Computed values

r²SCAN gives Mo3Cr22Ni50 (P1) a net magnetic moment μ of 0.00 μB per atom.